We ran HSE06 on r2SCAN geometries on an O atom (bonded to 3 In; 3.04 Å from the defect) at an O vacancy with one H 3.1 Å away (charge -1; as H on metal; the missing O was bonded to 4 In; the metals nearest to the vacant site are In at 1.7 Å, In at 1.9 Å, In at 2.2 Å, In at 3.1 Å and In at 3.7 Å) in amorphous 10:1:1 indium-gallium-zinc oxide (remark: such values missed their lab check; a learned potential made the glass; it may ionize in a larger cell; metals trap two of the electrons, and in HSE06 such forms are almost never as stable as charge +1) and found that its quadrupole coupling C_Q of ¹⁷O is -4.38 MHz. When the reactant complex of the gas-phase insertion SiCl(CH3)3 + SiHCl → CH3SiHClSiCl(CH3)CH3 (singlet) is calculated with PW6B95-D3(BJ)//ωB97X-D3(BJ) (remark: not checked against measurements), the enthalpy at 298 K relative to the separated reactants is -39.1 kJ/mol. We ran optB88-vdW//rev-vdW-DF2 on the reaction Si3H8* → SiH3SiH2SiH2* + H* on Si-terminated tetragonal WSi2(112) precovered with 4.8 CH3 per nm² (1.24 nm² cell) (remark: the same calculation in rev-vdW-DF2 missed its lab check on clean surfaces' barriers) and found that its activation barrier from the adsorbed reactant is 0.89 eV, its reverse activation barrier from the separately adsorbed products is 0.73 eV, its energy of the transition state relative to the gas-phase reactant is 0.37 eV and its energy of the transition state less that on the clean surface, both relative to the gas is 0.66 eV. We ran CCSD(T)//ωB97X-D3(BJ) on the gas-phase dissociative ionization e⁻ + V(NtBu)H3 → VH3⁺ (rearranged) + NtBu + 2 e⁻ (remark: not checked against measurements; a large triples correction) and found that its thermochemical threshold energy at 0 K is 11.89 eV. We ran HSE06 hybrid DFT on palladium replacing aluminum (Pd_Al) in wurtzite AlN (charge -1, spin 1, about Cs symmetry, nucleus: Al with 4 N at 1.85 to 1.91 Å, 3.09 Å from the atom with the most spin, mean of 2 alike) and found that its quadrupole coupling eQVzz/h of ²⁷Al is -4.53 MHz, its field-gradient asymmetry η is 0.81, its net spin on the atom (in its Voronoi cell) is 0.003 electrons, its net s spin on the atom (in its PAW sphere) is -0.001 electrons, its net p spin on the atom (in its PAW sphere) is -0.001 electrons and its net d spin on the atom (in its PAW sphere) is 0.002 electrons. We ran rev-vdW-DF2 on the reaction Ti(CH3)Cl3* → TiCl3* + CH3* on Al-terminated Al3Ti(110) precovered with 5.7 C2H5 per nm² (1.4 nm² cell) (remark: this method missed its lab check on clean surfaces' barriers; the program warned about an electronic state; the layer rearranges into a higher form than its reference, and a lower one may exist; a lower path may have been missed; only an estimate, as no saddle converged) and found that its energy of the transition state relative to the gas-phase reactant is 1.60 eV. When an N atom (in C2H8NSi; bonded to 2 C and Si) of reacted SiH3(NMe2) (split into C2H8FNSi (with F from the slab, with no bond to the surface) and H (on Si)) on Si(100)-(2×1) with two F atoms per dimer, one at each end (surface coverage 0.85 nm⁻²) is calculated with HSE06 ΔSCF on r2SCAN+rVV10 geometries (remark: not checked against measurements; other products may be lower), the core-level N 1s binding-energy shift (relative to N bonded to 2 C and Si in gaseous SiH3(NMe2)) is 0.05 eV. We ran r2SCAN+rVV10//rev-vdW-DF2 on the conversion of adsorbed CH₃CH₂OH to adsorbed CH₂CH₂OH plus adsorbed hydrogen on Ru(0001) covered beforehand by 0.6 p-cymene per nm² (1.59 nm² cell, cymene: p-cymene) (remark: the same calculation in rev-vdW-DF2 missed its lab check on clean surfaces' barriers) and found that its activation barrier from the adsorbed reactant is 0.66 eV and its reverse activation barrier from the separately adsorbed products is 0.86 eV. We ran PBEsol on HSE06 geometries on technetium replacing germanium (Tc_Ge) in tetragonal GeO₂ (charge 0, spin 3/2, about D2h symmetry, nucleus: Tc with 6 O at 1.97 to 1.98 Å, part of the defect and with the most spin) and found that its net spin on the atom (in its Voronoi cell) is 2.194 electrons. When anatase TiO₂ co-doped with 1 Dy and 1 Ta on Ti sites per 16 formula units (lowest-energy configuration found, relaxed to zero stress, space group P1, parent anatase axes with a ≤ b, single domain at 0 K and constant strain) is calculated with r2SCAN+rVV10 with PBEsol's Born charges and ε∞ (remark: this method missed its lab check; the cell is polar, so this may be a frozen ferroelectric's response), the mean static permittivity is 47.0, the static permittivity along a is 53.9, the static permittivity along b is 60.1 and the static permittivity along c is 27.1. We ran HSE06 + one-dimensional multiphonon theory on germanium replacing cadmium (Ge_Cd) in sphalerite-type CdTe (N↑ − N↓ equivalent to 1 μB at q = +1 and 0 μB at q = 0) (remark: other routes probably dominate; depends on where the coupling is taken; such values missed their lab check badly, and real capture can be far faster) and found that its direct multiphonon capture cross-section at 300 K (hole capture at charge 0) is 1.4e-20 cm², its direct multiphonon capture cross-section at 150 K (hole capture at charge 0) is 9.7e-23 cm², its direct multiphonon capture cross-section at 450 K (hole capture at charge 0) is 1.2e-19 cm², its direct multiphonon capture coefficient at 300 K (hole capture at charge 0) is 1.8e-13 cm³/s and its activation energy of the capture cross-section near 300 K (hole capture at charge 0) is 0.16 eV. When ruthenium replacing zirconium (Ru_Zr) in antiferroelectric ZrPbO₃ (optimal growth conditions for doping, Ru at 0 eV and Zr at -7.58 eV on a chemical-potential scale where the pure elements are 0) is calculated with r2SCAN with HSE06 band edges (remark: not checked against measurements), the formation energy with Fermi level at valence band top (charge +4) is -2.55 eV, the formation energy with Fermi level at valence band top (charge +3) is -2.17 eV, the formation energy with Fermi level at valence band top (charge +2) is -1.73 eV, the formation energy with Fermi level at valence band top (charge +1) is -1.20 eV, the formation energy with Fermi level at valence band top (charge 0) is 0.53 eV and the formation energy with Fermi level at valence band top (charge -1) is 2.82 eV. We ran r2SCAN meta-GGA on the oxygen–hafnium complex (Oᵢ–Hf_Y) in cubic Y₂O₃ (charge -1, C1 symmetry, local vibrational mode: the 2nd highest of 3) (remark: its lab check passed, but had no case like this; may lie within the host's longitudinal optical band) and found that its isotope shift of the harmonic wavenumber (¹⁸O in place of ¹⁶O at the defect's O) is -5.6 cm-1 and its isotope shift of the harmonic wavenumber (¹⁸O in place of ¹⁶O at an O 2.49 Å from the defect's O) is -6.2 cm-1. We ran DFT (PBEsol) on Zn on the Si site at the (011) twin boundary in MnP-type NiSi (area per solute atom of 0.66 nm²) (remark: not checked against measurements) and found that its segregation energy from a substitutional site in bulk NiSi (negative if bound) (most stable site) is 0.09 eV. We ran harmonic transition-state theory on RPBE//rev-vdW-DF2 on CH₃OH(a) → CH₃(a) + OH(a) on Ir(111) precovered with 2.9 × 10¹⁴ CH₂CHCH₂/cm² (A = 1.03 nm²) (remark: the program warned about an electronic state; a lower path, on which other bonds change too, may exist; the reactant is unbound in this method, so this means little) and found that its log10 of the forward rate constant in s⁻¹ (200 °C) is -13.0, its log10 of the forward rate constant in s⁻¹ (300 °C) is -8.6 and its log10 of the forward rate constant in s⁻¹ (400 °C) is -5.4. When an O atom (bonded to 2 In and 1 Ga; 2.80 Å from the defect) at an O vacancy with one H 2.1 Å away (charge -1; as H on metal; the missing O was bonded to 1 In and 3 Zn; the metals nearest to the vacant site are Zn at 1.6 Å, Zn at 1.9 Å, In at 2.0 Å, Zn at 2.7 Å and Zn at 3.3 Å) in amorphous In-Ga-Zn oxide (In:Ga:Zn = 3:1:1) is calculated with r2SCAN meta-GGA (remark: not checked against measurements; a learned potential made the glass; it may ionize in a larger cell; metals trap two of the electrons, and in HSE06 such forms are almost never as stable as charge +1; without the cell's charged background, about 0.2 eV higher per unit of positive charge; with the core hole its sign may differ), the initial-state O 1s binding-energy shift (relative to its element's mean in the defect-free film) is -0.31 eV and the initial-state O 1s binding-energy shift (relative to the same atom without the defect) is -0.25 eV. We ran HSE06 hybrid DFT on tellurium replacing oxygen (Te_O) in wurtzite ZnO (space group P6₃mc, No. 186) (N↑ − N↓ equivalent to 0 μB at q = +2 and 1 μB at q = +1) and found that its transition level above valence band (+2/+1) is 0.79 eV and its transition level below conduction band (+2/+1) is 1.75 eV. When the aqueous conversion of [MoO(C3H2O4)(OH)(H2O)2] (octahedral, doublet, ligand bound by 2 carboxyl O) to [MoO(C3H3O4)(OH)2(H2O)2] (octahedral, doublet, ligand bound by 1 carboxyl O, protonated at carboxyl O) (balanced by liquid water; ligand, in any protonation state: malonate) is calculated with ωB97M-V/SMD//B3LYP-D4 with 12 explicit outer waters and a learned potential's vibrations (remark: not checked against measurements; unsure by about 10 kJ/mol), the standard Gibbs energy change at 25 °C is 17.0 kJ/mol. When the reaction Al(iPr-amd)(C2H5)* → Al(iPr-amd)* + C2H5* on Al-terminated NiAl(100) (iPr-amd: N,N'-diisopropylacetamidinate) is calculated with harmonic transition-state theory on rev-vdW-DF2 (remark: this method missed its lab check on barriers; the barrier may be far too high, as the top wasn't joined to the reactant; no saddle, as the path falls straight to the products), the log10 of the forward rate constant in s⁻¹ (200 °C) is 3.4, the log10 of the forward rate constant in s⁻¹ (300 °C) is 5.5, the log10 of the forward rate constant in s⁻¹ (400 °C) is 6.9 and the log10 of the backward rate constant in s⁻¹ (300 °C, per site at unit coverages) is 4.0. We ran HSE06 hybrid DFT on the nitrogen–aluminum complex (N_O–Al_Si) in sinoite (Si₂N₂O) (charge 0, spin 1, about C1 symmetry, nucleus: N with 3 Si at 1.69 to 1.74 Å, 2.74 Å from the atom with the most spin) and found that its net p spin on the atom (in its PAW sphere) is 0.035 electrons. We ran r2SCAN with half a core hole on an O atom (neighbours Ga at 1.84 Å (which has 4 O), Ga at 1.86 Å (4 O), Ga at 2.00 Å (5 O)) in amorphous In-Ga oxide (In:Ga = 1:2) (defect-free, quenched sample 5, 1 eV broadening, energy scale calibrated to ZnO's measured peak) (remark: such values missed their lab check; a learned potential made the glass) and found that its onset of the O K-edge absorption (where the cross-section reaches 0.25 Mb) is 532.33 eV, its centroid of the O K-edge absorption (over 528 to 548 eV) is 539.62 eV, its peak energy of the O K-edge absorption (1st of 4 peaks) is 534.2 eV, its peak energy of the O K-edge absorption (2nd of 4 peaks) is 536.3 eV, its peak energy of the O K-edge absorption (3rd of 4 peaks) is 540.6 eV and its peak energy of the O K-edge absorption (4th of 4 peaks) is 546.4 eV. When an O atom (bonded to 3 In and 1 Ga; 3.98 Å from the defect) at interstitial H (charge -1; as a hydroxyl; nearest metals Ga at 2.4 Å, In at 2.5 Å, In at 2.7 Å, In at 2.9 Å and In at 3.0 Å) in a-In-Ga-O (cation ratio In:Ga = 2:1) is calculated with LAK on r2SCAN geometries (remark: such values missed their lab check; a learned potential made the glass; the structure isn't a minimum in HSE06; it may ionize in a larger cell; metals trap two of the electrons, and in HSE06 such forms are almost never as stable as charge +1), the quadrupole coupling C_Q of ¹⁷O is -2.35 MHz. When yttrium replacing boron (Y_B) in zinc-blende BP (1×10²⁰ cm⁻³ defects in the +2 charge state, Y displaced from the lattice site on relaxation, without phonon–carrier scattering) is calculated with r2SCAN + T-matrix and Boltzmann transport (remark: this method missed its lab check on dopants that give free carriers; rough, as its electronic state depends on the k-points; rough, as an atom is too loosely held to be harmonic; sensitive to a small gap between the defect's levels; its structure depends on the supercell's size), the mean phonon-defect scattering rate (1.5 THz) is 0.94 ns⁻¹, the mean phonon-defect scattering rate (2 THz) is 3.7 ns⁻¹, the mean phonon-defect scattering rate (3 THz) is 250 ns⁻¹, the mean phonon-defect scattering rate (4 THz) is 200 ns⁻¹, the mean phonon-defect scattering rate (6 THz) is 120 ns⁻¹ and the mean phonon-defect scattering rate (8 THz) is 190 ns⁻¹. We ran HSE06 hybrid DFT on substitutional As on a threefold-coordinated Si site with three C neighbors near the 4H-SiC/SiO₂ interface (polar faces) (at a depth of 0.8 Å in 4H-SiC, measured from interface 1 between its Si face (0001) and SiO₂) (remark: one site in one model) and found that its net spin moment (charge state 0) is 0.00 μB, its length of the As atom's shortest bond, to C (charge state 0) is 2.003 Å and its intrinsic atomic orbital (IAO) charge of the As atom (charge state 0) is 0.58 e. We ran PBE0-D4//rev-vdW-DF2 on gaseous AlC5H12N in the saturated vapor over solid Al2(C5H10N)2H4 (C5H10N has SMILES C1CC[N-]CC1) (P21/c molecular crystal with 2 formula units in the primitive unit cell) (remark: the same calculation in rev-vdW-DF2 missed its lab check on differences between like compounds; melting and decomposition are ignored; this method overstates metal-organics' vapor pressures, on average over tenfold) and found that its mole fraction (at the temperature where the vapor pressure is 1 Torr) is 2.2e-12. When the vacancy–tellurium complex (Vac_P–Te_P) in 3C-GaP (global-minimum configuration found for each charge state) is calculated with HSE06 hybrid DFT (remark: not checked against measurements), the change in formation energy at a hydrostatic volume change of -1.5% (charge 0) is -47 meV, the change in formation energy at a hydrostatic volume change of +1.5% (charge 0) is 32 meV, the change in formation energy at -2% biaxial strain in the (001) plane in the most favourable orientation (charge 0) is -488 meV, the change in formation energy at +2% biaxial strain in the (001) plane in the most favourable orientation (charge 0) is -140 meV, the change in formation energy at -1% strain under uniaxial stress along [110] in the most favourable orientation (charge 0) is -124 meV and the change in formation energy at +1% strain under uniaxial stress along [110] in the most favourable orientation (charge 0) is -53 meV. We ran DFT (PBEsol) on the triangular-microfaceted close-packed step (B step) between N-terminated (111) terraces of cubic TiN (space group Fm-3m, No. 225) (no reconstruction, monolayer-high) (remark: the same calculation in r2SCAN+rVV10 missed its lab check; may include a rearrangement that the flat terrace's cell can't make; the unreconstructed terrace may be unstable against steps) and found that its step formation energy per length (extrapolated to an isolated step from terraces 6.0 to 13.8 Å wide) is -258.1 meV/Å. We ran r2SCAN+rVV10 on the etch step Cl2(g) → Cl (on a further Ge) + Cl (on the site's own Ge and its neighbour Ge), with the surface's Ge-Ge and Ge-Ge (the named bond) parted (the first reaction of Cl2 near the Ge-Ge chain bond of (*Ge)(*GeH)2GeCl) on (110) surface of germanium with every outermost atom terminated by a single hydrogen atom (in-plane cell area of 1.36 nm²) and found that its change in the cell's outward dipole (at the transition state, from the surface before the step) is -0.64 e Å, its Hirshfeld charge of the reacting Ge atom (at the transition state) is 0.15 e and its change in the cell's outward dipole (with the products adsorbed, from the surface before the step) is -0.25 e Å. When the vacancy–gallium complex (Vac_C–Ga_Si) in 4H-SiC (4H polytype, charge 0, spin 1/2, on the hexagonal site of Si and the quasi-cubic site of C, about Cs symmetry, nucleus: Si with 4 C at 1.88 to 1.89 Å, 3.03 Å from the atom with the most spin, mean of 2 alike) is calculated with HSE06 hybrid DFT (remark: the isotropic part lacks core polarization), the isotropic ²⁹Si hyperfine coupling a is -23.7 MHz and the axial ²⁹Si hyperfine coupling b (A∥ = a + 2b) is -2.83 MHz. When the gas-phase dissociative ionization e⁻ + Ni(allyl)(hfac) → Ni(allyl)⁺ + hfac + 2 e⁻ (hfac: hexafluoroacetylacetonato) is calculated with B2GP-PLYP-D3(BJ)//ωB97X-D3(BJ) (remark: not checked against measurements), the thermochemical threshold energy at 0 K is 11.39 eV. When OH⁻-mediated Ge–Si bond scission in the SiGe model cluster Ge(SiH₃)(OH)₂-SiH₃ in water (no extra explicit H2O, [etchant] = 1 M, associative mechanism) is calculated with B3LYP-D4/C-PCM (remark: this method missed its lab check; with so few waters the barrier may be far off; ωB97M-V's barriers for Ge and SiGe are far above those from measured etch rates), the Gibbs energy rise at 25 °C (between the two points that set ωB97M-V's barrier) is 65.9 kJ/mol. We ran r2SCAN meta-GGA on titanium replacing lanthanum (Ti_La) in hexagonal La₂O₃ (charge -1, atom: O with 1 Ti at 1.99 Å and 5 La at 2.67 to 3.13 Å, 2.0 Å from the defect) (remark: the ground state's spin is unsure) and found that its Bader charge of O (ground state) is -1.40 e and its change in the Bader charge of O (from the perfect crystal) is 0.04 e.